Simulation summary

With rev-vdW-DF2, we obtain for the reaction Ir(C2H4)2(acac)* → Ir(C2H4)(acac)* + C2H4* on Ir(211) precovered with 5.5 H per nm² (1.82 nm² cell, acac: acetylacetonate) (remark: DFT didn't follow the whole path) a length of the breaking Ir-C bond in the transition state of 2.11 Å, a magnitude of the TS imaginary frequency with the slab atoms held fixed of 227 cm^-1, a Q_ads^TS (Bader, net) of 0.02 e and a zero-point vibrational energy correction to the forward reaction barrier of -0.05 eV.